{"compound": "Si–Si bond breaking by F⁻ attack on SiH₂(OH)-Si(SiH₃)₃ in water (cluster model for Si)", "system": "3 further explicit waters, etchant at 1 mol/L, associative path", "method": "B3LYP-D4/C-PCM", "remark": "this method missed its lab check; B3LYP-D4 and ωB97M-V disagree, so the saddle may be misplaced", "Gibbs free energy increase at 25 °C between the two points that define the ωB97M-V barrier [kJ mol⁻¹]": 78.9}
{"compound": "aqueous cleavage of the Si-N bond of Si(SiH3)(NH2)2-NHSiH3 (a cluster model of silicon-rich nitride) by HF with H3O⁺", "system": "3 further explicit waters, etchant at 1 mol/L, its parts already together, associative path", "method": "B3LYP-D4/C-PCM", "remark": "this method missed its lab check; probably overstates the barrier, as another protonated group would leave first; ωB97M-V's Si-N barriers are far below those from measured etch rates", "Gibbs free energy increase at 25 °C between the two points that define the ωB97M-V barrier [kJ mol⁻¹]": 46.6}
{"compound": "oxidation of the Al–Sb bond in the AlSb cluster model Al(OH)₂(H₂O)-SbH₂ by H₂O₂ in aqueous solution", "system": "3 further explicit waters, etchant at 1 mol/L, multistep oxidation", "method": "B3LYP-D4/C-PCM", "remark": "this method missed its lab check; the metal has fewer neighbors than in many solids, so may react far more easily than its film; the metal may hold too few waters; ωB97M-V's barriers on metals are below measured ones", "Gibbs free energy increase at 25 °C between the two points that define the ωB97M-V barrier [kJ mol⁻¹]": 41.6}
{"compound": "the aqueous cleavage of the Ge-Si bond of GeH2(SiH3)-SiH3 (a cluster model of SiGe) by NH3", "system": "3 further explicit waters, etchant at 1 mol/L, direct path with no adduct", "method": "B3LYP-D4/C-PCM", "remark": "this method missed its lab check; ωB97M-V's barriers for Ge and SiGe are far above those from measured etch rates", "Gibbs free energy increase at 25 °C between the two points that define the ωB97M-V barrier [kJ mol⁻¹]": 170.2}
{"compound": "HF attack on a GeH₃-SiH₃ cluster representing SiGe with Ge–Si bond rupture in aqueous medium", "system": "3 further explicit waters, etchant at 1 mol/L, direct path with no adduct", "method": "B3LYP-D4/C-PCM", "remark": "this method missed its lab check; ωB97M-V's barriers for Ge and SiGe are far above those from measured etch rates", "Gibbs free energy increase at 25 °C between the two points that define the ωB97M-V barrier [kJ mol⁻¹]": 179.0}
{"compound": "the aqueous cleavage of the Si-O bond of Si(OH)-O at a corner of the prism Si6O9, on the edge between its two triangles, whose other corners bear H (a cluster model of SiO2) by HF with H3O⁺", "system": "3 further explicit waters, etchant at 1 mol/L, its parts already together, associative path", "method": "B3LYP-D4/C-PCM", "remark": "this method missed its lab check", "Gibbs free energy increase at 25 °C between the two points that define the ωB97M-V barrier [kJ mol⁻¹]": 68.0}
{"compound": "rupture of the Si–N linkage of Si(NH₂)₃-NH₂, a molecular model of silicon nitride, by HF together with HCl in aqueous medium", "system": "3 further explicit waters, etchant at 1 mol/L, its parts already together, associative path", "method": "B3LYP-D4/C-PCM", "remark": "this method missed its lab check; ωB97M-V's Si-N barriers are far below those from measured etch rates", "Gibbs free energy increase at 25 °C between the two points that define the ωB97M-V barrier [kJ mol⁻¹]": 28.5}
{"compound": "aqueous oxidation of the Si-Si bond of SiH-Si across the dimer of a nine-atom cage cut from Si(100) and capped with H (a cluster model of silicon) by HO2⁻", "system": "3 further explicit waters, etchant at 1 mol/L, multistep oxidation", "method": "B3LYP-D4/C-PCM", "remark": "this method missed its lab check", "Gibbs free energy increase at 25 °C between the two points that define the ωB97M-V barrier [kJ mol⁻¹]": 55.1}
{"compound": "the aqueous cleavage of the Si-O bond of Si((CH2)3NH2)(OH)2-OSiH3 (a cluster model of a low-k film or a silane's monolayer) by OH⁻", "system": "3 further explicit waters, etchant at 1 mol/L, associative path", "method": "B3LYP-D4/C-PCM", "remark": "this method missed its lab check", "Gibbs free energy increase at 25 °C between the two points that define the ωB97M-V barrier [kJ mol⁻¹]": 81.4}
{"compound": "Si-Ge cleavage by aqueous HO₂⁻ (O-O bond preserved) in a SiH₂(GeH₃)-GeH₃ cluster representing SiGe", "system": "3 further explicit waters, etchant at 1 mol/L, associative path", "method": "B3LYP-D4/C-PCM", "remark": "this method missed its lab check; ωB97M-V's barriers for Ge and SiGe are far above those from measured etch rates", "Gibbs free energy increase at 25 °C between the two points that define the ωB97M-V barrier [kJ mol⁻¹]": 43.0}
{"compound": "aqueous-phase Si–N bond scission by F⁻/NH₄⁺ in the SiN_x model cluster Si(OH)₃-NH₂", "system": "3 further explicit waters, etchant at 1 mol/L, its parts already together, associative path", "method": "B3LYP-D4/C-PCM", "remark": "this method missed its lab check; ωB97M-V's Si-N barriers are far below those from measured etch rates", "Gibbs free energy increase at 25 °C between the two points that define the ωB97M-V barrier [kJ mol⁻¹]": 43.5}
{"compound": "the aqueous cleavage of the Si-N bond of Si(NHSiH3)(NH2)2-NH2 (a cluster model of silicon nitride) by water", "system": "3 further explicit waters, in pure water, associative path", "method": "B3LYP-D4/C-PCM", "remark": "this method missed its lab check; ωB97M-V's Si-N barriers are far below those from measured etch rates", "Gibbs free energy increase at 25 °C between the two points that define the ωB97M-V barrier [kJ mol⁻¹]": 75.3}
{"compound": "NH₃ attack on a Si(OH)₂F-OSi(OH)₃ cluster representing SiO₂ with Si–O bond rupture in aqueous medium", "system": "3 further explicit waters, etchant at 1 mol/L, associative path", "method": "B3LYP-D4/C-PCM", "remark": "this method missed its lab check", "Gibbs free energy increase at 25 °C between the two points that define the ωB97M-V barrier [kJ mol⁻¹]": 90.2}
{"compound": "aqueous cleavage of the Si-N bond of Si(OH)2-NH in the ring Si(OH)2NH(SiH2NH)3 (a cluster model of silicon nitride) by water", "system": "3 further explicit waters, in pure water, associative path", "method": "B3LYP-D4/C-PCM", "remark": "this method missed its lab check; a lower path may exist; ωB97M-V's Si-N barriers are far below those from measured etch rates", "Gibbs free energy increase at 25 °C between the two points that define the ωB97M-V barrier [kJ mol⁻¹]": 93.5}
{"compound": "Si-Si bond oxidation by H₂O₂ in water (silicon cluster model SiH₂(OH)-SiF₃)", "system": "3 further explicit waters, etchant at 1 mol/L, multistep oxidation", "method": "B3LYP-D4/C-PCM", "remark": "this method missed its lab check", "Gibbs free energy increase at 25 °C between the two points that define the ωB97M-V barrier [kJ mol⁻¹]": 30.8}
{"compound": "Si–O bond cleavage in Si(OH)₃-OPO(OH)₂ (a cluster model of phosphosilicate glass) by OH⁻ in aqueous solution", "system": "3 further explicit waters, etchant at 1 mol/L, associative path", "method": "B3LYP-D4/C-PCM", "remark": "this method missed its lab check", "Gibbs free energy increase at 25 °C between the two points that define the ωB97M-V barrier [kJ mol⁻¹]": 69.0}
{"compound": "aqueous cleavage of the Si-Si bond of SiH2-SiH2 in the ring SiH2(SiH2)3 (a cluster model of amorphous silicon) by water", "system": "3 further explicit waters, in pure water, direct path with no adduct", "method": "B3LYP-D4/C-PCM", "remark": "this method missed its lab check", "Gibbs free energy increase at 25 °C between the two points that define the ωB97M-V barrier [kJ mol⁻¹]": 98.7}
{"compound": "hydrolysis of the Si–H bond of Si(OH)F₂-H in water", "system": "3 further explicit waters, in pure water, associative path", "method": "B3LYP-D4/C-PCM", "remark": "this method missed its lab check", "Gibbs free energy increase at 25 °C between the two points that define the ωB97M-V barrier [kJ mol⁻¹]": 78.4}
{"compound": "the aqueous cleavage of the Hf-O bond of Hf(OH)3-OY(OH)2(H2O) (a cluster model of doped or mixed HfO2) by HF2⁻", "system": "3 further explicit waters, etchant at 1 mol/L, a path on which the metal first binds the new group", "method": "B3LYP-D4/C-PCM", "remark": "this method missed its lab check; rough, as its top isn't a saddle; the metal has fewer neighbors than in many solids, so may react far more easily than its film; the metal may hold too few waters; ωB97M-V's barriers on metals are below measured ones; forms with a further bridge, which can be much lower, were left out", "Gibbs free energy increase at 25 °C between the two points that define the ωB97M-V barrier [kJ mol⁻¹]": 38.5}
{"compound": "HF₂⁻-mediated Si–Sn bond scission in the SiGeSn model cluster Si(OH)₃-SnH₃ in water", "system": "3 further explicit waters, etchant at 1 mol/L, associative path", "method": "B3LYP-D4/C-PCM", "remark": "this method missed its lab check", "Gibbs free energy increase at 25 °C between the two points that define the ωB97M-V barrier [kJ mol⁻¹]": 52.8}
{"compound": "the aqueous oxidation of the Si-Si bond of Si(SiH3)2(OH)-SiH3 (a cluster model of silicon) by H2SO5", "system": "3 further explicit waters, etchant at 1 mol/L, its parts already together, multistep oxidation", "method": "B3LYP-D4/C-PCM", "remark": "this method missed its lab check", "Gibbs free energy increase at 25 °C between the two points that define the ωB97M-V barrier [kJ mol⁻¹]": 85.8}
{"compound": "the aqueous cleavage of the Si-O bond of Si(C3H7)(OH)2-OSiH3 (a cluster model of a low-k film or a silane's monolayer) by HF2⁻", "system": "3 further explicit waters, etchant at 1 mol/L, associative path", "method": "B3LYP-D4/C-PCM", "remark": "this method missed its lab check; a lower path may exist", "Gibbs free energy increase at 25 °C between the two points that define the ωB97M-V barrier [kJ mol⁻¹]": 72.7}
{"compound": "peracetic acid-mediated oxidation of the Si–H bond of Si(GeH₃)₂(OH)-H (a molecular model of SiGe) in water", "system": "3 further explicit waters, etchant at 1 mol/L, multistep oxidation", "method": "B3LYP-D4/C-PCM", "remark": "this method missed its lab check", "Gibbs free energy increase at 25 °C between the two points that define the ωB97M-V barrier [kJ mol⁻¹]": 83.5}
{"compound": "HF₂⁻-mediated In–O bond scission in the In₂O₃ model cluster InF₂(H₂O)-OIn(OH)₂(H₂O) in water", "system": "3 further explicit waters, etchant at 1 mol/L, a path on which the metal first binds the new group", "method": "B3LYP-D4/C-PCM", "remark": "this method missed its lab check; the metal has fewer neighbors than in many solids, so may react far more easily than its film; the metal may hold too few waters; ωB97M-V's barriers on metals are below measured ones; forms with a further bridge, which can be much lower, were left out", "Gibbs free energy increase at 25 °C between the two points that define the ωB97M-V barrier [kJ mol⁻¹]": 49.5}